{"compound": "HfZrV2S8", "space_group": "No. 1", "method": "DFT-LDA", "remark": "doubtful: it includes the strain energy of another functional's geometry", "HfVS4–ZrVS4 mixing energy (Pc endmembers as reference) [meV/atom]": 0.143}